Calculated properties

gaseous RhI3, name: rhodium triiodide by ωB97M-V//ωB97X-D3(BJ) (remark: a ground state's spin is unsure) => contribution of iodine 5p atomic orbitals to the molecular orbital that loses an electron on vertical ionization 53 %, contribution of rhodium 4d atomic orbitals to the molecular orbital that loses an electron on vertical ionization 46 %, r_rms of the orbital vacated on vertical ionisation 2.0 angstrom
gaseous SiH2BrI, name: bromoiodosilane by ωB97M-V//ωB97X-D3(BJ) => contribution of iodine 5p atomic orbitals to the molecular orbital that loses an electron on vertical ionization 87 %, contribution of bromine 4p atomic orbitals to the molecular orbital that loses an electron on vertical ionization 10 %, r_rms of the orbital vacated on vertical ionisation 1.9 angstrom
gaseous CBrI3, name: bromotriiodomethane by ωB97M-V//ωB97X-D3(BJ) => contribution of iodine 5p atomic orbitals to the molecular orbital that loses an electron on vertical ionization 100 %, r_rms of the orbital vacated on vertical ionisation 2.5 angstrom
gaseous LaI2(OH), name: hydroxodiiodolanthanum by ωB97M-V//ωB97X-D3(BJ) => contribution of iodine 5p atomic orbitals to the molecular orbital that loses an electron on vertical ionization 96 %, r_rms of the orbital vacated on vertical ionisation 2.2 angstrom